C6H14Fe2N4O4Se2 (space group P-1) by rVV10 → K0 12 GPa
MoRh3Al2 (space group P4/mmm) by GGA-PBEsol → K0 240 GPa
Ti2FeRuCo2Al2 (space group P-4m2) by GGA-PBEsol → K0 212 GPa
Ca7Bi3O2 (space group I4/mmm) by r²SCAN → K0 44 GPa
MgTa2S4 (space group Imm2), at 4 GPa by GGA-PBEsol → K0 116 GPa
magnesium telluride (space group R3m) by GGA-PBEsol → K0 36 GPa
MgCd3Se2Te2 (space group P3m1) by PET-OMat-S (machine-learned potential) → K0 39 GPa
Cu2MoSe4 (space group I-42m) by rev-vdW-DF2 → K0 29 GPa
Zr2Cu3AgGe4 (space group C222) by PET-OMAD-S (machine-learned potential) → K0 123 GPa
ScHf3C2Se2 (space group P3m1) by MACE-MPA-0 (machine-learned potential) → K0 157 GPa
CaLaNi2Pb2 (space group P-3m1) by MACE-MPA-0 (machine-learned potential) → K0 62 GPa
HfNb2Si2C5 (space group P3m1) by PET-OMat-S (machine-learned potential) → K0 176 GPa
BeHgCuTe3 (space group Imm2) by PET-OMat-S (machine-learned potential) → K0 46 GPa
TaWN2 (space group Imm2) by GGA-PBEsol → K0 384 GPa
plumbous oxide (space group Fm-3m) by PET-OMat-S (machine-learned potential) → K0 89 GPa [experiment: PbO (massicot, Pbcm): bulk modulus = 23 GPa (compression)]
CdNbPt2 (space group P4/mmm) by PET-OMAD-S (machine-learned potential) → K0 164 GPa
Cu3AgZn2Si2S8 (space group C2) by PET-OMAD-S (machine-learned potential) → K0 84 GPa
Mg6O5Se (space group C2/m) by HSE → K0 127 GPa
La3Cu2Zn4 (space group C2/m) by GGA-PBEsol → K0 62 GPa
MnAu3 (space group Pm-3m) by GGA-PBEsol (remark: not the ground state) → K0 155 GPa
TaMo3 (space group Fm-3m) by r²SCAN → K0 258 GPa
Co4Pd3Fe2 (space group C2/m) by PET-OMat-S (machine-learned potential) → K0 147 GPa
YRh3B2 (space group P6/mmm) by GGA-PBEsol → K0 231 GPa
La2AgAuIn4 (space group Amm2) by HSE → K0 68 GPa